Q: What does rev-vdW-DF2 give for a 2D sheet of boron nitride (BN) (P-6m2) (3 layers)?
A: The ionization potential is 5.95 eV.

Q: What does HSE06 give for Br1 I1 K2(110) surface (P4/mmm) (14.8 Å film)?
A: The ionization potential is 5.98 eV.